First-principles data

HSE06 hybrid DFT gives orthorhombic Mg₄CoRh₃Si₂ (space group Amm2) (remark: doubtful: it includes the strain energy of another functional's geometry) an alloy formation enthalpy from the P4/mbm parent compounds Mg₂Co₂Si and Mg₂Rh₂Si of 7.423 meV/atom.
r2SCAN meta-GGA gives Lu substituting for Pt in NiAs-type PtSn (space group P63/mmc) (1 in 16) an electronic density of states near the Fermi level (within about 0.4 eV) of 0.398 states/eV per atom.
r²SCAN+SOC predicts that a neutral magnesium antisite on the rhodium site in tetragonal Mg₂RhAu (space group P4/mmm) (32-atom supercell, referenced to the pure elements) (remark: doubtful: it includes the strain energy of another functional's geometry) has a formation energy E_f of 1.21 eV.
vdW-DF3-opt1 gives tetragonal RuAsO₄ (space group I4₁md) an electronic density of states near the Fermi level (within about 0.4 eV) of 0.412 states/eV per atom.